bare (111)-oriented platinum surface, C atom (in CO; bonded to O, and to 3 Pt of the surface) of the adsorbed product of the step Ru(dmbd)(CO)3 → Ru(dmbd)(CO)2* + CO* (dmbd = 2,3-dimethylbutadiene), coverage 0.94 per nm² by PBEsol ΔSCF on r2SCAN+rVV10 geometries (remark: not checked against measurements; the program warned about the relaxation's electronic state; the product may have lower forms) => C 1s core-level shift (work function of the adsorbate-free surface added) with respect to C bound to O and Ru in gaseous Ru(dmbd)(CO)3 -1.26 eV
HCO(ads) → CH(ads) + O(ads) on the Rh(211) surface by harmonic transition-state theory on RPBE//rev-vdW-DF2 => log10 of the forward rate coefficient in s⁻¹ at 200 °C 5.5, log10 of the forward rate coefficient in s⁻¹ at 300 °C 6.8, log10 of the forward rate coefficient in s⁻¹ at 400 °C 7.7, log₁₀(k_−1/s⁻¹), reverse step, per site with θ = 1 for each reacting adsorbate, T = 300 °C 2.0
gas-phase dissociative ionization e⁻ + SnH(OMe) → Sn(OMe) + H⁺ + 2 e⁻ by ωB97M-V//ωB97X-D3(BJ) (remark: not checked against measurements) => thermochemical threshold Eth(0 K) 16.13 eV
Pca2₁ HfO2 with Gd on 3.12% and Nb on 3.12% of the cation sites, stress-free, one quasi-random Hf30GdNbO64 cell, uniform polarization reversal through the tetragonal structure by r2SCAN+rVV10 (remark: this method missed its lab check; real films switch at far lower fields) => intrinsic switching field from the maximum slope of the energy path, forward 17.4 MV/cm, intrinsic coercive field from the maximum slope of the switching path, backward 17.1 MV/cm
diamond cubic Si (Fd-3m), Sn on Si's site next to interstitial C, charge +1, Cs symmetry, local vibrational mode: the 2nd highest of 2 by DFT-r2SCAN => harmonic vibrational frequency 794 cm^-1, vibrational wavenumber in the harmonic approximation using a cell with 64 sites and a single k point 812 cm^-1, vibrational frequency in the harmonic approximation with the defect's C labelled as ¹³C rather than ¹²C 772 cm^-1, harmonic frequency with one ²⁸Si atom 1.78 Å from the defect's C replaced by ³⁰Si 789 cm^-1
InGaZnO4 (IGZO) (P2/m), F on the O site adjacent to a F interstitial, Ga and Zn ordered in rows, charge +2, spin 1, on the O site with 2 Ga and 2 Zn at a mean 1.99 Å, about C1 symmetry, nucleus: Ga with 5 O at 1.87 to 2.07 Å, 1.94 Å from the atom with the most spin by r2SCAN on HSE06 geometries (remark: the defect's images may have set the spin's place; the isotropic part lacks core polarization; in a test radical the isotropic part was over 25% off the all-electron value) => A_iso(⁶⁹Ga) -33.5 MHz, dipolar hyperfine coupling T(⁶⁹Ga) (A∥ = A_iso + 2T) 0.41 MHz
surface reaction CH3CH(CH3)CH3(a) → CH3C(CH3)CH3(a) + H(a) on the N termination of ε-TaN(10-11) by harmonic transition-state theory on r2SCAN+rVV10//rev-vdW-DF2 (remark: the same calculation in rev-vdW-DF2 missed its lab check on barriers) => log10 of the forward rate coefficient in s⁻¹ at 200 °C 8.2, log10 of the forward rate coefficient in s⁻¹ at 300 °C 8.9, log10 of the forward rate coefficient in s⁻¹ at 400 °C 9.4, log₁₀(k_−1/s⁻¹), reverse step, per site with θ = 1 for each reacting adsorbate, T = 300 °C 3.2, log10 of the reactive uptake coefficient per gas-surface collision at T = 300 °C -0.4
dissociative electron attachment to gas-phase HfCl2Br yielding HfCl2⁻ + Br by ωB97M-V//ωB97X-D3(BJ) (remark: not checked against measurements) => thermochemical threshold Eth(0 K) 3.02 eV
a-MgSiO3, reaction Si-O + H2O → Si-OH + H-O of one molecule with one Si-O bond, at one 1.62 Å bond picked as typical, with the attacked Si bonded to 4 O, and the leaving O to 1 Si and 2 Mg at angles of 98° and 130° to the bond by r2SCAN+rVV10 (remark: a learned potential made the glass; other bonds change too; the attacked bond doesn't fully break) => ZPVE contribution to the reaction energy ΔEr (w.r.t. the gas-phase reactant and guest-free glass) 0.15 eV
wurtzite GaN doped with 16.7% Gd on the cation sites, (0001) film at +3% biaxial strain, one quasi-random Ga40Gd8N48 cell by DFT (LDA) (remark: not checked against measurements) => longitudinal sound velocity v33^D 6.55 km/s
amorphous In2O3, In atom (bonded to 6 O; to 5 O without the defect; 3.84 Å from the defect) at an O vacancy (charge +2; the missing O was bonded to 4 In; nearest metals In at 2.2 Å, In at 2.3 Å, In at 2.3 Å, In at 2.7 Å and In at 3.6 Å) by DFT-r2SCAN (remark: such values missed their lab check, which had only other elements; a learned potential made the glass; includes a lasting rearrangement of the glass; the sign means little, as η is near 1) => indium-115 quadrupolar coupling C_Q -190 MHz, ηQ 0.99
clean TiN(100), surface Ti atom (bonded to 5 N, and to I of the adsorbate; level with the adsorbate-free surface's top heavy atom; one of 2 alike) beside intact adsorbed SiH2I2, coverage 0.86 per nm² by PBEsol ΔSCF on r2SCAN+rVV10 geometries (remark: its lab check passed, but had no case like this; partly dissociated, with a bond stretched by over 18%; its calibration, in a metal, may not carry over) => Ti 2p3/2 core-electron binding energy (CEBE) from EF on a scale anchored to one measured line 454.95 eV
amorphous In-Ga-Zn-O (In:Ga:Zn = 3:1:1), Zn atom (bonded to 5 O; 3.75 Å from the defect) at an O vacancy holding one H (charge +1; as H on metal; the missing O was bonded to 2 In and 1 Zn; nearest metals In at 1.9 Å, In at 2.2 Å, Zn at 3.0 Å, Ga at 3.2 Å and In at 3.7 Å) by HSE06 on r2SCAN geometries (remark: such values missed their lab check; a learned potential made the glass; includes a lasting rearrangement of the glass) => nuclear quadrupole coupling constant C_Q of ⁶⁷Zn -28.1 MHz
Hf in place of Zr at the 180° domain wall on (010) in polar orthorhombic (Pca21) ZrO2, with the tetragonal pattern kept and the polar layers in register, charge 0, defect at (0, 0, 0) of the non-polar parent's cell, one defect per 54 Å² of wall, wall moving with oxygen staying in its cation tetrahedron by r2SCAN+rVV10 (remark: not checked against measurements) => activation energy for the domain wall to step through the defect (easier direction) 0.084 eV, domain-wall step barrier through the defect, harder direction 0.126 eV, overall activation energy for the domain wall to cross the defect, easier direction 0.143 eV, highest overall energy barrier for domain-wall motion past the defect in the harder direction 0.146 eV, activation energy for motion of an equal area of pristine domain wall 0.096 eV
tausonite (strontium titanium oxide), Ru on the Ti site by DD-RSH-CAM => free-to-bound emission linewidth at 300 K (hole capture in charge state 0) 0.70 eV
Pd/Si-terminated Fe2P-type Pd2Si(0001) with one adsorbed H atom per cell, cut with its top layer 1.75 Å above the next (Pd/Si) layer, termination variant 1, 145 Å² surface cell by DFT-r2SCAN => avg. Pd-H bond length, deposit–substrate 1.92 Å